Calculated properties

With rev-vdW-DF2, we obtain for MgZrPdAg [F-43m, cubic] an electronic density of states near the Fermi level (within about 0.4 eV) of 0.684 states/eV per atom.
With LAK, we obtain for a neutral Pd vacancy (12-fold site) in ScPd5Sb [P4/mmm] (28-atom cell) an electronic density of states near the Fermi level (within about 0.4 eV) of 0.268 states/eV per atom.